(010) orthorhombic Li₂PdO₂ surface (space group Immm, orthorhombic), t_film = 5.7 Å / HSE06@PBE / valence band maximum below the vacuum level 5.56 eV
cubic ordered Sr₀.₅Ca₀.₅TiO₃ (space group Fm3̄m, cubic) / MACE-MPA-0+D3(BJ) (machine-learned potential) / K0 184 GPa
monoclinic ZrHfTiGeO₈ (space group Pm, monoclinic) / revPBE / hole eff. mass (directional harmonic avg.) 3.049 m_0
tetragonal ordered Mg₀.₅Hg₀.₅S (space group P4̄m2, tetragonal), Au_Hg defect, 1/8 substitution / GGA-PBEsol (remark: doubtful: it includes the strain energy of another functional's geometry) / substitution energy E_sub 1.50 eV
InGa2As3 (space group Imm2) / rSCAN / theoretical band-gap energy 0.73 eV
InGa3Se4 (space group P1) / PBE+D3(BJ) / theoretical density 5.581 g/cm3 / average distance from each atom to its closest neighbor 2.515 Å / lattice parameter a 5.758 Å / b 6.153 Å / lattice constant c 6.153 Å / average distance d_avg from In to the 4 nearest atoms 2.660 Å
orthorhombic ordered W₀.₅Mo₀.₅Se₁.₅Te₀.₅ (space group Pmn2₁, orthorhombic), atomically thin sheet, 1 ML / PET-OMat-S+D3(BJ) (machine-learned potential) / formation energy from the elements -0.39 eV atom⁻¹
GeSb2Te4 (space group R3m) / DFT-LDA / theoretical minimum direct band gap 0.199 eV